First-principles data

| Formula | Case | Theory | Remark | ¹⁷O C_Q [MHz] |
|---|---|---|---|---|
| a-InGaO (In:Ga = 3:1) | O atom (bonded to 4 In; 2.67 Å from the defect) (the higher in coupling of 2 such) at an O vacancy holding two H (charge 0; as two H on metals; the missing O was bonded to 3 In and 1 Ga; nearest metals In at 2.1 Å, Ga at 2.2 Å, In at 2.3 Å, In at 2.4 Å and In at 3.3 Å) | LAK on r²SCAN geometries | such values missed their lab check; a learned potential made the glass | 2.53 |